Calculated properties

Q: What does r²SCAN give for a neutral Hf monovacancy (VHf) in TiHfN2 in P4/mmm (32-site supercell)?
A: The average outward breathing displacement of the defect's nearest neighbours is 0.033 Å and the maximum host-atom displacement Δr_max is 0.111 Å.

Q: What does PBEsol give for a neutral Ge monovacancy (VGe) (site 1 of 3) in W4Ge3Si5 in Cm (36-site supercell)?
A: The average outward breathing displacement of the defect's nearest neighbours is -0.058 Å and the maximum host-atom displacement Δr_max is 0.225 Å.

Q: What does r2SCAN+D3(BJ) give for a neutral S-on-W antisite (site 1 of 3) in W3MoS8 in Pmm2 (24-atom cell)?
A: The average outward breathing displacement of the defect's nearest neighbours is 0.025 Å and the maximum host-atom displacement Δr_max is 0.066 Å.

Q: What does rVV10 give for a neutral Te monovacancy (VTe) in SnPbSe2Te in R3m (35-site supercell)?
A: The average outward breathing displacement of the defect's nearest neighbours is 0.259 Å and the maximum host-atom displacement Δr_max is 0.260 Å.

Q: What does PBEsol give for a neutral Sb-on-S antisite in Tl3SbS3 in R3m (28-atom cell)?
A: The average outward breathing displacement of the defect's nearest neighbours is 0.112 Å and the maximum host-atom displacement Δr_max is 0.514 Å.

Q: What does PBEsol give for a neutral O monovacancy (VO) (next to 4 Mg and 2 Zn) in ZnMg3O4 in Pm-3m (32-site supercell)?
A: The average outward breathing displacement of the defect's nearest neighbours is -0.034 Å and the maximum host-atom displacement Δr_max is 0.233 Å.

Q: What does PBEsol give for a neutral Si-on-In antisite in In2GeSiO7 in Cm (33-atom cell)?
A: The average outward breathing displacement of the defect's nearest neighbours is -0.325 Å and the maximum host-atom displacement Δr_max is 0.937 Å.

Task: estimate the PBEsol result for a neutral C-on-N antisite (CN) (next to 6 Hf) in ZrHfCN in R-3m (32-site supercell).
Answer: average outward breathing displacement of the defect's nearest neighbours -0.011 Å and maximum host-atom displacement Δr_max 0.020 Å

Q: What does PBE give for a neutral Si monovacancy (VSi) (site 1 of 4) in GeSi2N4 in Pm (28-site supercell)?
A: The average outward breathing displacement of the defect's nearest neighbours is 0.146 Å and the maximum host-atom displacement Δr_max is 0.204 Å.

Q: What does r²SCAN give for a neutral Ti vacancy (site 2 of 3) in Ti3VSi2C2 in P3m1 (32-atom cell)?
A: The average outward breathing displacement of the defect's nearest neighbours is 0.068 Å and the maximum host-atom displacement Δr_max is 0.124 Å.

Task: estimate the r²SCAN result for a neutral Mo vacancy (site 1 of 2) in MoAs in P63/mmc (32-atom cell).
Answer: average outward breathing displacement of the defect's nearest neighbours -0.062 Å and maximum host-atom displacement Δr_max 0.065 Å

Q: What does PBEsol give for a neutral Sb monovacancy (VSb) in AlSb in Cmc2_1 (biaxial ε∥ = +0.5% on (11-20), 32 atoms/cell)?
A: The average outward breathing displacement of the defect's nearest neighbours is -0.233 Å and the maximum host-atom displacement Δr_max is 0.986 Å.

Task: estimate the PBE result for a neutral Rb monovacancy (VRb) in AuRb3O2 in R-3c (24-site supercell).
Answer: average outward breathing displacement of the defect's nearest neighbours 0.292 Å and maximum host-atom displacement Δr_max 0.685 Å

Q: What does PBE give for a neutral Zn vacancy (site 3 of 3) in CdZnO2 in P3m1 (36-atom cell)?
A: The average outward breathing displacement of the defect's nearest neighbours is 0.548 Å and the maximum host-atom displacement Δr_max is 0.683 Å.

Q: What does r²SCAN give for a neutral Hf vacancy (site 1 of 2) in Hf3ZrO8 in P-42m (24-atom cell)?
A: The average outward breathing displacement of the defect's nearest neighbours is 0.026 Å and the maximum host-atom displacement Δr_max is 0.284 Å.

Q: What does PBEsol give for a neutral Zr vacancy (site 1 of 3) in Zr6C5N in P-3m1 (36-atom cell)?
A: The average outward breathing displacement of the defect's nearest neighbours is 0.139 Å and the maximum host-atom displacement Δr_max is 0.152 Å.

Q: What does r²SCAN give for a neutral Au monovacancy (VAu) in NaAu2 in Fd-3m (24-site supercell)?
A: The average outward breathing displacement of the defect's nearest neighbours is -0.057 Å and the maximum host-atom displacement Δr_max is 0.057 Å.

Task: estimate the PBEsol result for a neutral In monovacancy (VIn) in TiInF4 in P-43m (24-site supercell).
Answer: average outward breathing displacement of the defect's nearest neighbours 0.097 Å and maximum host-atom displacement Δr_max 0.097 Å

Q: What does PBE+D3(BJ) give for a neutral S-on-Se antisite (SSe) (site 3 of 4) in MoW3S4Se4 in P3m1 (36-site supercell)?
A: The average outward breathing displacement of the defect's nearest neighbours is -0.033 Å and the maximum host-atom displacement Δr_max is 0.034 Å.

Task: estimate the PBEsol result for a neutral In-on-Sc antisite (InSc) in InScN2 in I4_1/amd (32-site supercell).
Answer: average outward breathing displacement of the defect's nearest neighbours 0.041 Å and maximum host-atom displacement Δr_max 0.056 Å

Task: estimate the rev-vdW-DF2 result for a neutral W-on-Nb antisite in NbWS3Te in P3m1 (under +0.8% of biaxial strain in the (0001) plane (on the ordered crystal's own axes), 24-atom cell).
Answer: average outward breathing displacement of the defect's nearest neighbours -0.040 Å and maximum host-atom displacement Δr_max 0.042 Å

Q: What does PBE+D3(BJ) give for a neutral Te monovacancy (VTe) in tetradymite-type Sb2SeTe2 in R-3m (35-site supercell)?
A: The average outward breathing displacement of the defect's nearest neighbours is -0.166 Å and the maximum host-atom displacement Δr_max is 0.203 Å.

Q: What does LDA give for a neutral P monovacancy (VP) in PtBaP in P2_13 (24-site supercell)?
A: The average outward breathing displacement of the defect's nearest neighbours is 0.345 Å and the maximum host-atom displacement Δr_max is 0.350 Å.

Q: What does PBEsol give for a neutral As-on-Zn antisite in NaZnAs in P4/nmm (under +2.25% of biaxial strain in the (001) plane, 24-atom cell)?
A: The average outward breathing displacement of the defect's nearest neighbours is 0.076 Å and the maximum host-atom displacement Δr_max is 0.116 Å.